When the (110) surface plane of CrB4 in Immm (9.6 Å film) is calculated with LDA (remark: doubtful), the average distance from each atom to its closest neighbor is 1.761 Å, the film thickness measured between the outermost atomic centers is 7.930 Å and the minimum atomic pair distance r_min is 1.628 Å.
When the (0001) surface of GdCl3 in P63/m (8.1 Å film) is calculated with PBEsol, the average distance from each atom to its closest neighbor is 2.687 Å, the film thickness measured between the outermost atomic centers is 9.729 Å and the minimum atomic pair distance r_min is 2.687 Å.
We ran PBEsol on the (110) surface plane of Ga3AsSb2 in Cmc21 (12.4 Å film) and found that its average distance from each atom to its closest neighbor is 2.503 Å, its film thickness measured between the outermost atomic centers is 11.54 Å and its minimum atomic pair distance r_min is 2.396 Å.
When a sheet of Bi4Te5S is calculated with PBE, the average distance from each atom to its closest neighbor is 3.008 Å, the vertical distance between the top and bottom atoms is 7.681 Å, the unit cell dimension a is 4.358 Å, the b is 7.545 Å, the mean Te–neighbor distance (3 nearest neighbors) is 3.146 Å and the mean S–neighbor distance (3 nearest neighbors) is 2.783 Å.
When the (010) surface plane of monoclinic Cu2SnS3 (11.6 Å film) is calculated with PBE, the average distance from each atom to its closest neighbor is 2.305 Å and the minimum atomic pair distance r_min is 2.222 Å.
We ran PBEsol on the (001) surface of Ir2Pd3 in Immm (20.3 Å film) and found that its average distance from each atom to its closest neighbor is 2.668 Å, its film thickness measured between the outermost atomic centers is 18.82 Å and its minimum atomic pair distance r_min is 2.631 Å.
We ran PBEsol on the (11-20) surface plane of InN (10.6 Å film) and found that its average distance from each atom to its closest neighbor is 2.112 Å, its film thickness measured between the outermost atomic centers is 8.917 Å and its minimum atomic pair distance r_min is 2.057 Å.
We ran LDA on a sheet of Mo2SeS3 and found that its average distance from each atom to its closest neighbor is 2.393 Å, its vertical distance between the top and bottom atoms is 3.254 Å, its unit cell dimension a is 3.147 Å, its b is 5.445 Å, its mean S–neighbor distance (3 nearest neighbors) is 2.376 Å and its mean Se–neighbor distance (3 nearest neighbors) is 2.497 Å.
When the (010) surface plane of PtNiGeSi in P21/m (3.5 Å film) is calculated with PBEsol, the average distance from each atom to its closest neighbor is 2.273 Å, the film thickness measured between the outermost atomic centers is 3.108 Å and the minimum atomic pair distance r_min is 2.187 Å.
We ran r²SCAN on the (100) surface of Li2VO2F in C2/m (8.8 Å film) and found that its average distance from each atom to its closest neighbor is 1.915 Å, its film thickness measured between the outermost atomic centers is 7.523 Å and its minimum atomic pair distance r_min is 1.679 Å.
We ran PBE on the (001) surface plane of bcc Fe (15.6 Å film) and found that its average distance from each atom to its closest neighbor is 2.447 Å, its film thickness measured between the outermost atomic centers is 14.21 Å and its minimum atomic pair distance r_min is 2.438 Å.
We ran PBE on the (100) surface plane of TiBrCl in P4/nmm (11.5 Å film) and found that its average distance from each atom to its closest neighbor is 2.606 Å, its film thickness measured between the outermost atomic centers is 10.82 Å and its minimum atomic pair distance r_min is 2.441 Å.
We ran PBEsol on the (001) surface plane of HfZrN2 in I41/amd (4.5 Å film) and found that its average distance from each atom to its closest neighbor is 2.196 Å, its film thickness measured between the outermost atomic centers is 2.345 Å and its minimum atomic pair distance r_min is 2.160 Å.
We ran PBE+D3(BJ) on a sheet of ReWS4 in Pm (2 layers) and found that its average distance from each atom to its closest neighbor is 2.391 Å, its vertical distance between the top and bottom atoms is 9.337 Å and its mean interlayer spacing ⟨d⟩ is 6.047 Å.
When the (111) surface plane of Mo (8.2 Å film) is calculated with PBE, the average distance from each atom to its closest neighbor is 2.579 Å, the film thickness measured between the outermost atomic centers is 6.760 Å and the minimum atomic pair distance r_min is 2.462 Å.
We ran PBEsol on the (10-10) surface plane of hcp Hf in P63/mmc (13.7 Å film) and found that its average distance from each atom to its closest neighbor is 3.063 Å, its film thickness measured between the outermost atomic centers is 11.67 Å and its minimum atomic pair distance r_min is 3.047 Å.
When the (10-10) surface plane of AlN (10.8 Å film) is calculated with PBEsol, the average distance from each atom to its closest neighbor is 1.840 Å, the film thickness measured between the outermost atomic centers is 8.902 Å and the minimum atomic pair distance r_min is 1.770 Å.
When the (110) surface plane of chalcopyrite CuAlS2 (7.6 Å film) is calculated with PBE, the average distance from each atom to its closest neighbor is 2.240 Å, the film thickness measured between the outermost atomic centers is 6.398 Å and the minimum atomic pair distance r_min is 2.174 Å.
When the (100) surface plane of Ga4AlPAs4 in Imm2 (4.0 Å film) is calculated with r²SCAN, the average distance from each atom to its closest neighbor is 2.354 Å, the film thickness measured between the outermost atomic centers is 2.607 Å and the minimum atomic pair distance r_min is 2.284 Å.
We ran PBE on the (001) surface plane of TiN (10.6 Å film) and found that its average distance from each atom to its closest neighbor is 2.079 Å, its film thickness measured between the outermost atomic centers is 8.620 Å and its minimum atomic pair distance r_min is 2.009 Å.
When the (010) surface of monoclinic ZrO2 in P21/c (7.8 Å film) is calculated with PBEsol, the average distance from each atom to its closest neighbor is 2.018 Å, the film thickness measured between the outermost atomic centers is 6.816 Å and the minimum atomic pair distance r_min is 1.923 Å.
When the (100) surface plane of ZrGeTe in P4/nmm (7.8 Å film) is calculated with PBEsol, the average distance from each atom to its closest neighbor is 2.785 Å, the film thickness measured between the outermost atomic centers is 6.207 Å and the minimum atomic pair distance r_min is 2.631 Å.
We ran PBE on the (11-20) surface plane of LN-type ZnTiO3 (10.3 Å film) and found that its average distance from each atom to its closest neighbor is 1.884 Å, its film thickness measured between the outermost atomic centers is 9.678 Å and its minimum atomic pair distance r_min is 1.768 Å.
When the (010) surface of AuCuSn2 in Imm2 (10.5 Å film) is calculated with PBEsol, the average distance from each atom to its closest neighbor is 2.632 Å, the film thickness measured between the outermost atomic centers is 10.15 Å and the minimum atomic pair distance r_min is 2.473 Å.
We ran r²SCAN on the (010) surface of Cd3SeTe2 in Imm2 (13.5 Å film) and found that its average distance from each atom to its closest neighbor is 2.705 Å, its film thickness measured between the outermost atomic centers is 11.79 Å and its minimum atomic pair distance r_min is 2.617 Å.
We ran PBEsol on the (110) surface plane of GaAs (4.0 Å film) and found that its average distance from each atom to its closest neighbor is 2.410 Å, its film thickness measured between the outermost atomic centers is 2.523 Å and its minimum atomic pair distance r_min is 2.410 Å.
When the (001) surface of Ni3Ga2Sb2 in C2/m (5.1 Å film) is calculated with PBE, the average distance from each atom to its closest neighbor is 2.459 Å, the film thickness measured between the outermost atomic centers is 3.507 Å and the minimum atomic pair distance r_min is 2.397 Å.
We ran r²SCAN on the (11-20) surface of KO3Cl phase II in R3m (11.4 Å film) and found that its average distance from each atom to its closest neighbor is 1.751 Å, its film thickness measured between the outermost atomic centers is 10.37 Å and its minimum atomic pair distance r_min is 1.489 Å.
We ran PBEsol on the (110) surface plane of zinc-blende HgSe in F-43m (6.6 Å film) and found that its average distance from each atom to its closest neighbor is 2.610 Å, its film thickness measured between the outermost atomic centers is 4.686 Å and its minimum atomic pair distance r_min is 2.595 Å.
When a (100) film of InSb (about 8 Å thick, with Bi for the outermost Sb) is calculated with PBEsol, the average distance from each atom to its closest neighbor is 3.063 Å, the vertical distance between the top and bottom atoms is 6.071 Å and the distance from a substituent to the closest unsubstituted atom of the slab is 3.067 Å.
We ran rev-vdW-DF2 on a sheet of Pt2SSe3 in Pm (1 layer) and found that its average distance from each atom to its closest neighbor is 2.465 Å, its vertical distance between the top and bottom atoms is 2.737 Å, its unit cell dimension a is 3.668 Å and its b is 6.355 Å.
We ran PBEsol on the (10-11) surface plane of Ag4Te3 in R-3m (3.6 Å film) and found that its average distance from each atom to its closest neighbor is 2.629 Å, its film thickness measured between the outermost atomic centers is 3.506 Å and its minimum atomic pair distance r_min is 2.604 Å.